First-principles data

## MnGeSe4 [P2/m], magnetic moments reversed on every other (010) plane
r2SCAN+rVV10 results
remark: doubtful: it includes the strain energy of another functional's geometry
energy relative to the ferromagnetic start: 64.06 meV per Mn atom

## MnGaGe [P4/nmm], without spin polarization
LDA results
remark: doubtful: it includes the strain energy of another functional's geometry
energy relative to the ferromagnetic start: -104.2 meV per Mn atom